Calculated properties

r2SCAN+U predicts that SrEu2SbBr3 in P4/mmm has a θ_CW of -23 K.
r2SCAN predicts that palladium gold oxide (PdAu2O4) in P4/ncc has an electric field gradient (EFG) V_zz at gold nuclei of 8.13 ×10²¹ V/m², an Au quadrupolar asymmetry parameter η_Q of 0.45, a magnitude of e²qQ/h at the Au site of 107 MHz and a frequency of the uppermost Au NQR line of 55.6 MHz.
r2SCAN+rVV10 predicts that cubic CdS(100) with a tetragonal CdSnP2(100) overlayer, coincidence cell 2 has a W_sep of 1.47 J m⁻² and a potential step due to the interface dipole of -0.21 eV.
r2SCAN with HSE06 band edges gives P on Ge's site in type-II clathrate Ge in Fd-3m (site 8a at 0.12 0.12 0.12) (remark: further charges may be stable) an E(1+/0) - E_VBM of 1.40 eV and an E_CBM - E(1+/0) of 0.02 eV. As measured, Ge (diamond, Fd-3m) has a defect level below the conduction band of 0.012 eV (for P, donor). As measured, Ge (phase not stated) has a defect level below the conduction band of 0.012 eV (for P, 50 to 200 K, donor, electrical measurement).
r2SCAN+rVV10 predicts that BaSrIr in P21/m has a magnetic moment of 0.00 μB/atom.
r2SCAN gives the 193Ir Mössbauer parameters of rubidium sodium iridium oxide (Rb3NaIr2O9) in P6_3/mmc a ΔE_Q(Ir) of -0.72 mm/s, an electric field gradient (EFG) V_zz at iridium nuclei of -4.66 ×10²¹ V/m² and an Ir quadrupolar asymmetry parameter η_Q of 0.00.
r2SCAN gives La2RhPt9 in Cmmm an electric field gradient (EFG) V_zz at rhodium nuclei of -2.90 ×10²¹ V/m² and a Rh quadrupolar asymmetry parameter η_Q of 0.37.
r2SCAN+rVV10 predicts that the 193Ir Mössbauer spectrum of Sr2IrN in I-42d has a ΔE_Q(Ir) of -8.89 mm/s, an electric field gradient (EFG) V_zz at iridium nuclei of -57.6 ×10²¹ V/m² and an Ir quadrupolar asymmetry parameter η_Q of 0.00.
HSE06 with spin–orbit coupling predicts that Sb8Te9 in R-3m has a 300 K thermoelectric power (TEP) without doping of 51 μV K⁻¹ and a 600 K thermoelectric power (TEP) without doping of 5 μV K⁻¹.
HSE06 gives Tl2MnSiS4 in P-1 a calculated E_g (direct) of 2.90 eV and a calculated E_g^SOC of 2.61 eV.
r2SCAN+rVV10 with HSE06 band edges gives the Te_Se defect in Ge8Te7Se in R3m (under the most favorable growth conditions for the defect) (remark: Its formation energy is below zero at every Fermi level, so either the crystal takes up this defect in bulk, or a competing phase that would limit it isn't listed) a ΔE_f(q = 0) with the Fermi energy at the VBM of -0.11 eV.
r2SCAN gives the 193Ir Mössbauer spectrum of V4IrGaC2 in P-6m2 a ΔE_Q(Ir) of -2.76 mm/s, an electric field gradient (EFG) V_zz at iridium nuclei of -17.9 ×10²¹ V/m² and an Ir quadrupolar asymmetry parameter η_Q of 0.00.
r2SCAN+rVV10 gives Rb2HgSnTe4 in I-42m a magnitude of e²qQ/h at the Hg site of 53.9 MHz and a frequency of the uppermost Hg NQR line of 26.9 MHz.
r2SCAN gives CaB5O7F3 in Cmc21 (at 600 K) a percentage share of four-phonon interactions in the scattering of heat-conducting phonons of 10 and an off-diagonal contribution to lattice thermal conductivity in percent of 40.
r2SCAN predicts that BiNiF6 in P312 has a spin wave stiffness D of 736 meV Å² and a micromagnetic exchange stiffness of 3.2 pJ/m.
r2SCAN with spin–orbit coupling predicts that the Mn-Co compound Mn3Co5 in Cmmm has a magneto-crystalline anisotropy energy density K_MCA of 0.14 MJ/m³, a MAE of 0.010 meV per magnetic atom, an anisotropy field of 0.15 T, a hardness parameter κ of 0.18 and a theoretical limit of the magnetic energy product (BH)_max of 259 kJ/m³.
r2SCAN predicts that RhPt2Al3 in P4/mmm has an electric field gradient (EFG) V_zz at platinum nuclei of 4.96 ×10²¹ V/m² and a Pt quadrupolar asymmetry parameter η_Q of 0.00.
r2SCAN+rVV10 and r2SCAN gives potassium telluride (K5Te3) in I4/m a h⁺ polaron eff. mass of 8.6 m₀.
r2SCAN gives the Nb-Mn-Fe compound Nb4Mn3Fe in Pmmm a ΔE_hull of 86 meV per atom.
r2SCAN gives the Ca-Cu-Au compound Ca2CuAu3 in Fmmm a VLT (10 nm film) of 42 %.
r2SCAN with spin–orbit coupling predicts that rubidium potassium rhodium oxide (Rb2K2RhO4) in C2/m has an orbital moment of Rh with magnetisation in the [1 −0.01 −0.80] direction of -0.001 μ_B, an orbital moment of O with magnetisation in the [1 −0.01 −0.80] direction of 0.010 μ_B, an orbital moment of Rh with magnetisation in the [−0.41 1 −0.83] direction of 0.088 μ_B and an orbital moment of O with magnetisation in the [−0.41 1 −0.83] direction of 0.001 μ_B.
r2SCAN gives the 193Ir Mössbauer parameters of Ni-Ir-Zn compound Ni5IrZn6 in Cmmm a ΔE_Q(Ir) of 0.22 mm/s, an electric field gradient (EFG) V_zz at iridium nuclei of 1.37 ×10²¹ V/m² and an Ir quadrupolar asymmetry parameter η_Q of 0.52.
r2SCAN predicts that the La-Rh-Ir-Sn compound La2Rh3IrSn4 in P-4m2 has a magnitude of e²qQ/h at the Ir site of 14.1 MHz and a frequency of the uppermost Ir NQR line of 7.03 MHz.
r2SCAN gives the Cr-Rh-Ir compound Cr6Rh5Ir in Immm an electric field gradient (EFG) V_zz at iridium nuclei of 5.93 ×10²¹ V/m², an Ir quadrupolar asymmetry parameter η_Q of 0.01, a magnitude of e²qQ/h at the Ir site of 117 MHz and a frequency of the uppermost Ir NQR line of 58.5 MHz.
r2SCAN+rVV10 gives Im-3m Cr(110) on F-43m NbFeSb(110) an interfacial dipole shift of 0.78 eV.
r2SCAN gives Cs2Al2O(PO4)2 in P-1 (at 300 K) a median mean free path of heat-carrying phonons of 2.8 nm.
HSE06 with spin–orbit coupling predicts that barium gallium antimonide (Ba3Ga2Sb4) in C2/m has a 300 K thermoelectric power (TEP) without doping of -8 μV K⁻¹ and a 900 K thermoelectric power (TEP) without doping of 0 μV K⁻¹.
r2SCAN predicts that a NbN contact to AlAs(110) has an interfacial energy γ of 1.24 J m⁻².
r2SCAN predicts that Sr2AuZn4Si3 in P-4m2 has an electric field gradient (EFG) V_zz at gold nuclei of -9.66 ×10²¹ V/m² and an Au quadrupolar asymmetry parameter η_Q of 0.00.
r2SCAN+rVV10 with HSE06 band edges predicts that the cubic PbS(100)/wurtzite-stannite Cu2HgSiSe4(010) interface (remark: this method missed its lab check) has a conduction band step from Cu2HgSiSe4 to PbS of 0.43 eV.
G₀W₀@r2SCAN, plus r2SCAN's shift by spin-orbit coupling predicts that pyrochlore Y2Ti2O7 (r²SCAN-relaxed geometry) has a calculated E_g (direct) of 4.61 eV.
r2SCAN gives the 193Ir Mössbauer parameters of Co-Ni-Ir compound Co2Ni6Ir in C2/m a ΔE_Q(Ir) of 0.71 mm/s, an electric field gradient (EFG) V_zz at iridium nuclei of 4.31 ×10²¹ V/m² and an Ir quadrupolar asymmetry parameter η_Q of 0.69.